crystal & space group & case & method & result \\
\hline
CV2 & P-3m1, trigonal & - & HISS & lowest optical phonon frequency at Γ (imaginary shown as negative) 153.9 cm⁻¹ \\
Sr2Cd2SiGe & P4mm, tetragonal & - & PET-MAD-S 1.6 (machine-learned potential) & lowest optical phonon frequency at Γ (imaginary shown as negative) 87.57 cm⁻¹ \\
c-Zr3N4 & - & - & PBEsol & lowest optical phonon frequency at Γ (imaginary shown as negative) 140.5 cm⁻¹; mean phonon thermal conductivity κph at a temperature of 300 K 10.38 W/(m·K); average κL at 300 K (isotopically pure) 10.60 W/(m·K) \\
Ir2Zn3 & P-3m1, trigonal & - & PBEsol & lowest optical phonon frequency at Γ (imaginary shown as negative) 92.99 cm⁻¹ \\
ZrTa2C & Cmmm, orthorhombic & -1% biaxial strain parallel to (001) & PET-OMat-S (machine-learned potential) & lowest optical phonon frequency at Γ (imaginary shown as negative) 124.7 cm⁻¹ \\
Ga5P2As2Sb & R3m, rhombohedral & (10-10) in-plane biaxial strain of +1%, no out-of-plane cell relaxation & PET-OMAD-S (machine-learned potential) & lowest optical phonon frequency at Γ (imaginary shown as negative) 38.16 cm⁻¹ \\
T′-phase La2CuO4 & - & (100) in-plane biaxial strain of -2.25%, no out-of-plane cell relaxation & HISS & lowest optical phonon frequency at Γ (imaginary shown as negative) 138.7 cm⁻¹ \\
SiGeO4 & Cc, monoclinic & +0.8% biaxial strain parallel to (001) & PBEsol & lowest optical phonon frequency at Γ (imaginary shown as negative) 32.00 cm⁻¹; mean clamped-ion dielectric constant 2.473; orientationally averaged refractive index in the long-wavelength limit 1.572 \\